Computed values

| Compound | Symmetry | Case | Functional | Net magnetic moment [μB/atom] |
|---|---|---|---|---|
| BaGd2PdO5 | P4/mbm | (101) surface, 4.4 Å film | PBEsol | 1.6 |
| TbRh2B2C(100) surface | I4/mmm | 3.8 Å slab | HSE06 | 1.0 |
| orthorhombic U$_4$Co$_3$PtSn$_2$ intermetallic | Amm2 | - | PBEsol | 0.4 |
| Co4InO8 | F-43m | (001) surface, 12.2 Å film | LDA+U | 0.1 |